Crystal & Symmetry & Method & Result \\
\hline
ThNi$_{5}$ & No. 191 & DFT-r2SCAN & (ρλ)_max (worst transport axis) 14.1 ×10⁻¹⁶ Ω m²; degree of transport spin polarisation 10 % \\
Na2ZnRh2O6 & C2/m & DFT-r2SCAN & on-site magnetic moment m_Zn 0.04 μ_B; on-site magnetic moment m_Rh 0.51 μ_B \\
TbRhGe$_{2}$ & No. 71 & DFT-r2SCAN & density of electronic states at ε$_{F}$ 0.25 per eV per atom \\
Ca$_{2}$YScTe$_{4}$ & No. 10 & r²SCAN+rVV10 & n(Y 4d) per atom summed over filled states 2.2; n(Sc 3d) per atom summed over filled states 1.9; occupied Sc 3d band center relative to the Fermi level -2.59 eV; n(Te 5s) per atom summed over filled states 1.7; occupied Te 5s band center relative to the Fermi level -12.61 eV; n(Te 5p) per atom summed over filled states 5.0 \\
La3Ni2Si7 & Cmmm & DFT-r2SCAN & calculated band gap E$_{g}$ 0.0 eV \\
CaB$_{12}$C$_{2}$ & No. 74 & r²SCAN shifted to the HSE06 gap & calculated optical absorption onset relative to E$_{g}$ 1.30 eV; lowest photon energy with direct absorption coefficient α$_{dir}$ ≥ 10 μm⁻¹ 4.26 eV; α$_{dir}$(589 nm) 0.00 per μm; theoretical maximum power conversion efficiency of a 0.5 μm thick solar cell from direct absorption 1.3 % \\
C17H14N2O & P-1 & r²SCAN+rVV10 & energy above the convex hull 205 meV/atom; cohesive energy 5.22 eV per atom; density 1.35 g cm⁻³ \\
Al2(SO4)(OH)3Cl·6H2O & C2/c & r²SCAN+rVV10 & S quadrupolar coupling magnitude 0.794 MHz; highest nuclear quadrupole resonance frequency of sulfur 0.440 MHz; EFG V$_{zz}$ (Cl) -1.09 ×10²¹ V/m²; EFG asymmetry (Cl) 0.09; Cl quadrupolar coupling magnitude 2.16 MHz; highest nuclear quadrupole resonance frequency of chlorine 1.08 MHz \\
α-iron trifluoride & - & r²SCAN+U & n(Fe 3d) per atom summed over filled states 5.5; band center ε_3d − E$_{VBM}$ of occupied Fe states -4.73 eV; n(F 2p) per atom summed over filled states 5.7; band center ε_2p − E$_{VBM}$ of occupied F states -1.96 eV \\
YTa$_{2}$Ga$_{2}$ & No. 139 & DFT-r2SCAN & (ρλ)_max (worst transport axis) 12.0 ×10⁻¹⁶ Ω m² \\
Sc$_{3}$HfAu$_{4}$ & No. 166 & DFT-r2SCAN & absorptive part of the interband relative permittivity at 3 eV 7.2; absorptive part of the interband relative permittivity at 5 eV 7.5 \\
Rb$_{3}$SeF$_{7}$ & No. 127 & DFT-r2SCAN & m*$_{DOS}$ (electrons) 6.5 m0; conduction band effective density of states N$_{c}$ at 300 K 4.1e+20 cm⁻³; splitting between the lowest and second-lowest conduction bands 0.00 eV; hole effective mass 14 m0; density-of-states mass m$_{d}$* for holes 10 m0; valence-band effective DOS at 300 K 8.4e+20 cm⁻³ \\
CaScMg$_{6}$ & No. 187 & DFT-r2SCAN & n(Sc 3d) per atom summed over filled states 2.2; occupied Sc 3d band center relative to the Fermi level -0.93 eV \\
Cu$_{3}$Au$_{3}$Ga & No. 176 & DFT-r2SCAN & ratio of absorption cross-section to particle volume for a small sphere suspended in water at wavelengths of 400 to 700 nm 24 μm²/μm³; ratio of absorption cross-section to particle volume for a small sphere suspended in water at wavelengths of 700 to 1350 nm 1.9 μm²/μm³ \\
Ba$_{2}$Au$_{4}$Ge$_{3}$Bi & No. 115 & DFT-r2SCAN & V/N 24 A^3/atom \\
Pd$_{5}$Bi$_{2}$Sb$_{2}$ & No. 12 & DFT-r2SCAN & Drude plasma frequency 4.73 eV; root-mean-square Fermi velocity 6.29 ×10⁵ m/s; electrical resistivity times electron MFP 14.7 ×10⁻¹⁶ Ω m²; minimum plasma frequency 4.32 eV; largest principal value of ω$_{p}$ 5.08 eV; ρλ product along the best axis 13.7 ×10⁻¹⁶ Ω m² \\